Computed values

- LaPt, thin (110)-oriented layer, ca. 13 Å thick, outermost lanthanum exchanged for scandium: vdW-DF3-opt2 work function φ 4.24 eV
- W4Mo (I4/m, No. 87), (100)-oriented surface, 3.5 Å slab: r2SCAN+rVV10 work function φ 4.43 eV
- HfWO4 (Cmmm, No. 65), (100)-oriented surface, 6.8 Å slab: r2SCAN work function φ 4.31 eV
- MgRh2Zn2, thin (100)-oriented layer, roughly 14 angstroms thick, using the ordered phase's crystallographic axes, outermost zinc atoms replaced by cadmium: vdW-DF3-opt1 work function φ 4.38 eV
- Mg4Y3Cu2, thin (001)-oriented layer, roughly 8 angstroms thick, using the ordered phase's crystallographic axes, outermost yttrium atoms replaced by lutetium: BEEF-vdW work function φ 3.43 eV
- RuB (P-6m2, No. 187), (11-20)-oriented surface, 7.1 Å slab: PBEsol work function φ 4.43 eV
- In10Sn4Bi (I4/m), (100) surface, 11.2 Å film: PBEsol work function φ 4.14 eV
- CdMn2Br6, neutral Cd vacancy in a sheet, calculated in a cell of 36 atoms: PBEsol work function φ 5.91 eV